- amorphous 1:3:2 indium-gallium-zinc oxide, O atom (neighbours Ga at 1.84 Å (which has 3 O), Zn at 2.15 Å (4 O), In at 2.40 Å (6 O), In at 2.44 Å (6 O); 2.35 Å from the defect) at an O vacancy (charge +1; the missing O was bonded to 1 In and 3 Ga; nearest metals Ga at 1.6 Å, Ga at 1.8 Å, Ga at 2.3 Å, In at 2.4 Å and Ga at 3.2 Å): HSE06 on r2SCAN geometries (remark: a learned potential made the glass; this form is never the stable one in HSE06) s-orbital spin population in the atom's PAW sphere 0.006 electrons, α minus β p-electron population in the atom's PAW sphere 0.078 electrons
- gallium zinc oxide (amorphous, 1 Ga per 1 Zn), H atom (neighbours Zn at 1.63 Å (which has 2 O), Zn at 1.64 Å (3 O); nearest O at 2.76 and 2.82 Å) at an O vacancy holding one H (charge 0; as H on metal; the missing O was bonded to 1 Ga and 3 Zn; nearest metals Zn at 1.7 Å, Zn at 2.0 Å, Ga at 2.2 Å, Zn at 2.7 Å and Ga at 3.3 Å): DFT (r2SCAN) (remark: a learned potential made the glass; this form is never the stable one in HSE06) s-orbital spin population in the atom's PAW sphere 0.029 electrons
- amorphous In-Zn oxide (In:Zn = 1:1), O atom (neighbours Zn at 1.96 Å (which has 4 O), Zn at 2.09 Å (4 O), In at 2.20 Å (6 O), In at 2.40 Å (6 O); H at 2.23 Å; 2.23 Å from the defect) at interstitial H (charge 0; as H on metal; nearest metals Zn at 1.7 Å, Zn at 1.9 Å, Zn at 2.5 Å, Zn at 3.1 Å and Zn at 3.1 Å): LAK on r2SCAN geometries (remark: a learned potential made the glass; the structure isn't a minimum in HSE06; this form is never the stable one in HSE06) s-orbital spin population in the atom's PAW sphere 0.007 electrons, α minus β p-electron population in the atom's PAW sphere 0.120 electrons
- amorphous Ga2O3, Ga atom (neighbours O at 1.82, 1.86 and 1.90 Å; nearest metal Ga at 2.94 Å; 4.78 Å from the defect) with the most spin in its sphere at an O vacancy holding one H (charge 0; as H on metal; the missing O was bonded to 3 Ga; nearest metals Ga at 1.8 Å, Ga at 1.8 Å, Ga at 1.9 Å, Ga at 3.1 Å and Ga at 3.7 Å): DFT (r2SCAN) (remark: a learned potential made the glass; this form is never the stable one in HSE06) s-orbital spin population in the atom's PAW sphere 0.128 electrons, α minus β p-electron population in the atom's PAW sphere 0.122 electrons, d-projected spin population within the atomic PAW sphere 0.008 electrons
- amorphous form of InGaZnO4, O atom (neighbours Zn at 2.07 Å (which has 4 O), In at 2.10 Å (5 O), In at 2.18 Å (5 O), In at 2.32 Å (4 O); 2.56 Å from the defect) at an O vacancy (charge +1; the missing O was bonded to 2 In, 1 Ga and 1 Zn; nearest metals Zn at 2.2 Å, In at 2.3 Å, In at 2.3 Å, Ga at 2.5 Å and Zn at 3.3 Å): DFT (r2SCAN) (remark: a learned potential made the glass; the structure isn't a minimum in HSE06; it may ionize in a larger cell; this form is never the stable one in HSE06) s-orbital spin population in the atom's PAW sphere 0.010 electrons, α minus β p-electron population in the atom's PAW sphere 0.052 electrons
- amorphous In-Ga-Zn oxide (In:Ga:Zn = 1:2:1), O atom (neighbours Ga at 1.80 Å (which has 3 O), In at 2.15 Å (5 O), In at 2.25 Å (6 O); 2.72 Å from the defect) at an O vacancy holding one H (charge 0; as H on metal; the missing O was bonded to 1 In, 1 Ga and 1 Zn; nearest metals In at 2.0 Å, Zn at 2.1 Å, Ga at 2.5 Å, Ga at 3.2 Å and Zn at 3.5 Å): HSE06 on r2SCAN geometries (remark: a learned potential made the glass; this form is never the stable one in HSE06) s-orbital spin population in the atom's PAW sphere 0.006 electrons, α minus β p-electron population in the atom's PAW sphere 0.074 electrons
- amorphous 2:3:1 indium-gallium-zinc oxide, Ga atom (neighbours O at 1.84, 1.85 and 1.96 Å; nearest metal Ga at 2.88 Å; 1.8 Å from the defect) with the most spin in its sphere at an O vacancy (charge +1; the missing O was bonded to 1 In and 2 Ga; nearest metals Ga at 1.8 Å, In at 2.3 Å, Ga at 2.6 Å, Ga at 3.4 Å and Ga at 3.8 Å): LAK on r2SCAN geometries (remark: a learned potential made the glass; this form is never the stable one in HSE06) s-orbital spin population in the atom's PAW sphere 0.128 electrons, α minus β p-electron population in the atom's PAW sphere 0.097 electrons, d-projected spin population within the atomic PAW sphere 0.002 electrons
- indium zinc oxide (amorphous, 1 In per 2 Zn), In atom (neighbours O at 2.09, 2.13, 2.16, 2.20 and 2.21 Å; nearest metal Zn at 3.14 Å; 2.42 Å from the defect) at an O vacancy (charge +1; the missing O was bonded to 3 In and 2 Zn; nearest metals Zn at 1.8 Å, In at 2.2 Å, In at 2.4 Å, Zn at 2.5 Å and In at 2.7 Å): LAK on r2SCAN geometries (remark: a learned potential made the glass; it may ionize in a larger cell; this form is never the stable one in HSE06) s-orbital spin population in the atom's PAW sphere 0.001 electrons, α minus β p-electron population in the atom's PAW sphere -0.001 electrons, d-projected spin population within the atomic PAW sphere 0.002 electrons